Crystal	Space group	Method	Remark	Result
RuW3Ni2Cu2Al8	Fmmm	HSE06	-	calculated band gap 0.00 eV
orthorhombic K2CdGe	Cmcm, #63	SCAN+rVV10	-	volume 32.7 Å³/atom
rhombohedral Sr2La2ZnW2O12	R-3m, #166	PBEsol	-	energy of formation -2.78 eV/atom
orthorhombic BaSrHfS4	Cmmm, #65	r2SCAN	doubtful	mean electron mass 0.27 m_e